Task: estimate the PBEsol result for a film with its surfaces parallel to the (100) planes of PtNb (about 9 Å thick, with Ta for the outermost Nb).
Answer: E_vac − EF 4.98 eV

Task: estimate the mBEEF result for PdCo3V12 (space group Fm-3) (remark: doubtful: it includes the strain energy of another functional's geometry).
Answer: mixing enthalpy with respect to Pm-3n V3Co and Pm-3n V3Pd 0.963 meV atom⁻¹

Task: estimate the rVV10 result for a sheet of SiSe2 (space group P-4m2) (2 layers).
Answer: electron band mass 0.20 mₑ

Task: estimate the r2SCAN+rVV10 result for the Al_As defect (site 2 of 3) in CuCo3La2As4 (space group P-4m2) (25% Al).
Answer: density of electronic states g(E) within roughly 0.4 eV on either side of the Fermi level 0.571 states/eV per atom, spin polarization P close to the Fermi level -10.53 %, total spin magnetic moment of the cell 1.378 Bohr magnetons and maximum local spin moment 1.674 Bohr magnetons

Task: estimate the r2SCAN result for Ru2Co4Cu (space group P3m1).
Answer: density of electronic states g(E) within roughly 0.4 eV on either side of the Fermi level 0.846 states/eV per atom, spin polarization P close to the Fermi level -40.28 % and maximum local spin moment 1.945 Bohr magnetons

Q: What does SOGGA11 give for TaVCo (space group Ima2)?
A: The density of electronic states g(E) within roughly 0.4 eV on either side of the Fermi level is 1.223 states/eV per atom and the mixing enthalpy with respect to I4/mcm Ta2Co and I4/mcm V2Co is 18.73 meV atom⁻¹.

Q: What does r2SCAN give for the Si_Al defect (12-fold site) in Al3C (space group R-3m) (1 in 21)?
A: The density of electronic states g(E) within roughly 0.4 eV on either side of the Fermi level is 0.208 states/eV per atom.

Q: What does rSCAN give for the (010) surface of CrAs2 (space group Cmc2_1) (22.7 Å film) (remark: doubtful: it includes the strain energy of another functional's geometry)?
A: The surface energy is 0.89 J/m².